Computed values

## CoSi2 in Fm-3m, free-standing 1.13 nm thick (110) film, 6 atomic layers, with 5 Cl atoms/nm² adsorbed in an ordered layer on the top face
r2SCAN results
remark: not checked against measurements
adsorption energy per Cl atom relative to ½ Cl2 (negative = bound, no ZPE): -1.99 eV

## tetragonal copper dialuminide (CuAl2) in I4/mcm, No. 140, freestanding 0.99 nm thick membrane with (110) surface orientation, made, ordered chlorine adsorption at 4.9 atoms/nm² on the upper face of a slab of 9 atomic planes, each side ending in Al initially 1.35 Å from the Al plane beneath
PBEsol on rescaled r2SCAN geometries results
remark: not checked against measurements
adsorption energy per Cl atom relative to ½ Cl2 (negative = bound, no ZPE): -2.44 eV